Calculated properties

* La₄Ag₂PbGa (R-3m, No. 166): AM05 (remark: doubtful: it includes the strain energy of another functional's geometry) formation energy -0.4 eV/atom
* TaNbSe (Imma, No. 74): HSE06+D3(BJ) (remark: doubtful: it includes the strain energy of another functional's geometry) formation energy -0.6 eV/atom
* La₂Cu₃Al₄Ge (P-4m2, No. 115): LDA (remark: doubtful: it includes the strain energy of another functional's geometry) formation energy -0.4 eV/atom
* NiPd3InBi (P3m1): r²SCAN formation energy -0.2 eV/atom
* CaPdO3 (P63mc): r²SCAN formation energy -1.5 eV/atom
* ErLa2O4Cl (P4/mmm): GGA-PBEsol (remark: not the ground state; doubtful: the run may have ended in a false, metastable or unconverged electronic or spin state) formation energy -3.2 eV/atom
* Pt₅Au (Cmmm, No. 65): GGA-PBEsol formation energy 0.0 eV/atom
* MnPd₃Ag₄ (Immm, No. 71): GGA-PBEsol formation energy -0.1 eV/atom
* BaPtSi (P2₁3, No. 198): GGA-PBEsol formation energy -0.9 eV/atom
* Co₄PtFe (Pmm2, No. 25): LDA formation energy 0.0 eV/atom
* Hf₂Pt₃S₅Se₅ (P3m1, No. 156): rev-vdW-DF2 formation energy -0.9 eV/atom
* CsTaBr₃ (P6₃/mmc, No. 194): r2SCAN+rVV10 (remark: doubtful: it includes the strain energy of another functional's geometry) formation energy -1.3 eV/atom
* IrCoNi₄Al₆ (I4mm, No. 107): OFR2 formation energy -0.7 eV/atom
* TiPt₂SSe₅ (Cm, No. 8): rev-vdW-DF2 formation energy -0.6 eV/atom
* Be₂SnGeSb₄ (I-4, No. 82): GGA-PBEsol formation energy 0.1 eV/atom
* CaYAg₂Ga₄ (Amm2, No. 38): PET-MAD-S 1.6 (machine-learned potential) formation energy -0.5 eV/atom
* Cd₂GeO₄ (Pbam, No. 55): r2SCAN+rVV10 (remark: doubtful: it includes the strain energy of another functional's geometry) formation energy -1.6 eV/atom
* Ca₂Ni₆SnC (R-3m, No. 166): r²SCAN formation energy -0.2 eV/atom
* HNiTe₂ (Pmn2₁, No. 31): LDA (remark: doubtful: it includes the strain energy of another functional's geometry) formation energy 0.0 eV/atom
* IrMoO5 (Amm2): MS-B86bl (remark: doubtful: it includes the strain energy of another functional's geometry) formation energy -1.1 eV/atom
* Ba₃SiO (Pm-3m, No. 221): revTPSS formation energy -1.3 eV/atom
* IrSnS₄ (P2/m, No. 10): RPA@r2SCAN formation energy -0.5 eV/atom
* Pb₄Rh₂Au₂CN (I4/mmm, No. 139): HSE06 formation energy 0.4 eV/atom
* ZrWSnS6 (P3m1): r2SCAN+rVV10 formation energy -1.0 eV/atom